Computed values

Compound; Space group; System; Theory; Remark; Result
Mg2ZnO3; P-3m1; +2.4% biaxial strain in the (0001) plane, other dimensions held; PBEsol; -; "energy difference ΔE with respect to the unstrained lattice 13.31 meV/atom; average in-plane stress (tensile positive) 8.902 GPa"
B2NP; Cm; +1.2% uniaxial strain along [001]; PBE+D3; -; "energy difference ΔE with respect to the unstrained lattice 1.775 meV/atom; axial stress under uniaxial loading (tensile positive) 4.792 GPa"
TaMoS2Se2; P3m1; +3% biaxial strain in the (0001) plane; rev-vdW-DF2; -; "energy difference ΔE with respect to the unstrained lattice 25.31 meV/atom; average in-plane stress (tensile positive) 6.399 GPa"
Ge3Si5; Amm2; +2% biaxial strain in the (100) plane; SevenNet-0 (machine-learned potential); -; "energy difference ΔE with respect to the unstrained lattice 7.122 meV/atom; average in-plane stress (tensile positive) 2.583 GPa"
TiCrN2; P4/mmm; +2.4% biaxial strain in the (110) plane; PBEsol; doubtful; energy difference ΔE with respect to the unstrained lattice 19.36 meV/atom
rocksalt TiC; Fm-3m; +2% uniaxial strain along [001], other dimensions held; GFN1-xTB (tight binding); -; "energy difference ΔE with respect to the unstrained lattice 5.437 meV/atom; axial stress under uniaxial loading (tensile positive) 8.302 GPa"
Ti2Al3C4; P6_3/mmc; +1% biaxial strain in the (11-20) plane; PET-MAD-S 1.6 (machine-learned potential); -; "energy difference ΔE with respect to the unstrained lattice 2.417 meV/atom; average in-plane stress (tensile positive) 3.508 GPa"
MgZnSnSe4; I-4; +2.25% shear strain between [001] and [100]; PET-MAD-S 1.6 (machine-learned potential); -; "energy difference ΔE with respect to the unstrained lattice 1.199 meV/atom; shear stress 0.622 GPa"
IrCo; R-3m; +2.4% uniaxial strain along [11-20]; LDA; doubtful; energy difference ΔE with respect to the unstrained lattice 10.54 meV/atom
cubic Cs3Sb; Fm-3m; +2.4% biaxial strain in the (110) plane, other dimensions held; PBE; -; "energy difference ΔE with respect to the unstrained lattice 3.785 meV/atom; average in-plane stress (tensile positive) 0.486 GPa"
WMoS4; -; free-standing 2D crystal, +1% biaxial strain in its plane; Stillinger-Weber (force field); -; "energy difference ΔE with respect to the unstrained lattice 2.496 meV/atom; average in-plane stress σ2D (+ tensile, − compressive) 1.382 N/m"
In2Ga2As3Sb; R3m; +1.5% uniaxial strain along [0001], other dimensions held; WC; -; "energy difference ΔE with respect to the unstrained lattice 2.102 meV/atom; axial stress under uniaxial loading (tensile positive) 1.610 GPa"
RbLiTa2O6; Pmm2; +2% uniaxial strain along [100], other dimensions held; PET-OMAD-S (machine-learned potential); -; "energy difference ΔE with respect to the unstrained lattice 5.605 meV/atom; axial stress under uniaxial loading (tensile positive) 6.959 GPa"
CuInSe2; R3m; +1% uniaxial strain along [11-20]; PET-OMat-S (machine-learned potential); -; "energy difference ΔE with respect to the unstrained lattice 0.446 meV/atom; axial stress under uniaxial loading (tensile positive) 0.573 GPa"
NaAgClBr; R3m; +3% biaxial strain in the (0001) plane; r2SCAN; -; "energy difference ΔE with respect to the unstrained lattice 5.201 meV/atom; average in-plane stress (tensile positive) 1.212 GPa"
β-Cu2HgI4; I-42m; -1.2% biaxial strain in the (100) plane; MACE-MPA-0 (machine-learned potential); -; "energy difference ΔE with respect to the unstrained lattice 0.626 meV/atom; average in-plane stress (tensile positive) -0.239 GPa"
Ti7NbN8; C2/m; +2% uniaxial strain along [100]; GFN1-xTB (tight binding); -; "energy difference ΔE with respect to the unstrained lattice 3.262 meV/atom; axial stress under uniaxial loading (tensile positive) 5.700 GPa"
In8Te4Se3S; -; free-standing 2D crystal, +0.75% biaxial strain in its plane; PET-MAD-S 1.6 (machine-learned potential); -; "energy difference ΔE with respect to the unstrained lattice 0.799 meV/atom; average in-plane stress σ2D (+ tensile, − compressive) 0.451 N/m"
KLaO2; R-3m; +3.6% biaxial strain in the (10-10) plane, other dimensions held; LDA; -; "energy difference ΔE with respect to the unstrained lattice 22.47 meV/atom; average in-plane stress (tensile positive) 5.438 GPa"
Cd3Hg3SeTe5; Cm; +2% uniaxial strain along [100]; PBEsol; -; "energy difference ΔE with respect to the unstrained lattice 1.531 meV/atom; axial stress under uniaxial loading (tensile positive) 0.791 GPa"
Sc2InGa3N6; Pm; +1% biaxial strain in the (001) plane; PET-OMAD-S (machine-learned potential); -; "energy difference ΔE with respect to the unstrained lattice 2.910 meV/atom; average in-plane stress (tensile positive) 4.311 GPa"
ZrTiSi2; Pmn2_1; +1.5% uniaxial strain along [100]; PET-OMat-S (machine-learned potential); -; "energy difference ΔE with respect to the unstrained lattice 1.743 meV/atom; axial stress under uniaxial loading (tensile positive) 2.377 GPa"
TiV2NbSi8; Pmm2; -2% biaxial strain in the (001) plane; PET-OMat-S (machine-learned potential); -; "energy difference ΔE with respect to the unstrained lattice 11.84 meV/atom; average in-plane stress (tensile positive) -6.982 GPa"
W2CuAl5; P4/mmm; +0.8% biaxial strain in the (110) plane; EAM (force field); -; "energy difference ΔE with respect to the unstrained lattice 1.275 meV/atom; average in-plane stress (tensile positive) 1.559 GPa"
NaMnO2; P-1; +1% uniaxial strain along [001], other dimensions held; vdW-DF; doubtful: it includes the strain energy of another functional's geometry; energy difference ΔE with respect to the unstrained lattice -1.627 meV/atom
γ-TiCu; P4/nmm; +1% biaxial strain in the (100) plane; r2SCAN; doubtful: it includes the strain energy of another functional's geometry; energy difference ΔE with respect to the unstrained lattice -0.476 meV/atom
AgAl3; C2/m; +0.8% biaxial strain in the (001) plane; PBEsol; -; "energy difference ΔE with respect to the unstrained lattice 0.787 meV/atom; average in-plane stress (tensile positive) 1.069 GPa"
NiTeSe; P3m1; +2% uniaxial strain along [0001]; PET-OMat-S (machine-learned potential); -; "energy difference ΔE with respect to the unstrained lattice 1.328 meV/atom; axial stress under uniaxial loading (tensile positive) 0.975 GPa"
TaNbCo6; P4/mmm; +2.25% shear strain between [110] and [001]; MACE-MPA-0 (machine-learned potential); -; "energy difference ΔE with respect to the unstrained lattice 2.831 meV/atom; shear stress 3.307 GPa"
MgHgS2; R3m; +3% biaxial strain in the (0001) plane; LDA; -; "energy difference ΔE with respect to the unstrained lattice 13.20 meV/atom; average in-plane stress (tensile positive) 3.120 GPa"
SnSi3Ge4; Cm; +1.6% biaxial strain in the (001) plane; LDA; -; "energy difference ΔE with respect to the unstrained lattice 6.202 meV/atom; average in-plane stress (tensile positive) 2.736 GPa"
Fe3C; Pnma; -1.6% biaxial strain in the (001) plane; PET-OMat-S (machine-learned potential); -; "energy difference ΔE with respect to the unstrained lattice 5.279 meV/atom; average in-plane stress (tensile positive) -5.524 GPa"